DFT results

[PBEsol+DMFT] Mg₅VO₆ (C2/m, No. 12), sulfur-on-oxygen substitution (site 2 of 2), 1 in 18: maximum dynamically screened moment of a d shell in the paramagnetic state = 2.928 Bohr magnetons, largest unscreened (instantaneous) d-shell local moment = 2.997 Bohr magnetons
[PBEsol+DMFT] Ta2Co3Au2 (R-3m), (0001) surface, 19.9 Å film: maximum dynamically screened moment of a d shell in the paramagnetic state = 0.549 Bohr magnetons, largest unscreened (instantaneous) d-shell local moment = 1.523 Bohr magnetons, quasiparticle mass enhancement = 1.436
[PBEsol+DMFT] MgFeIr₂ (Fm3̄m, No. 225), (110) surface plane, 4.3 Å film: maximum dynamically screened moment of a d shell in the paramagnetic state = 2.267 Bohr magnetons, largest unscreened (instantaneous) d-shell local moment = 2.603 Bohr magnetons
[PBEsol+DMFT] LiZrRhSn (F4̄3m, No. 216), (110) surface plane, 9.0 Å film: maximum dynamically screened moment of a d shell in the paramagnetic state = 0.031 Bohr magnetons, largest unscreened (instantaneous) d-shell local moment = 1.197 Bohr magnetons
[PBEsol+DMFT] BaCoAuP (P4/nmm, No. 129), (100) surface plane, 5.7 Å film: maximum dynamically screened moment of a d shell in the paramagnetic state = 0.220 Bohr magnetons, largest unscreened (instantaneous) d-shell local moment = 1.379 Bohr magnetons, quasiparticle mass enhancement = 1.228
[PBEsol+DMFT] Cr3Si-type Ti₃Pt: maximum dynamically screened moment of a d shell in the paramagnetic state = 0.201 Bohr magnetons, largest unscreened (instantaneous) d-shell local moment = 1.641 Bohr magnetons
[PBEsol+DMFT] Cr₂GaC MAX phase: maximum dynamically screened moment of a d shell in the paramagnetic state = 0.426 Bohr magnetons, largest unscreened (instantaneous) d-shell local moment = 1.980 Bohr magnetons
[PBEsol+DMFT] Mn₅FeCo₆ (Cmmm, No. 65): maximum dynamically screened moment of a d shell in the paramagnetic state = 3.256 Bohr magnetons, largest unscreened (instantaneous) d-shell local moment = 3.481 Bohr magnetons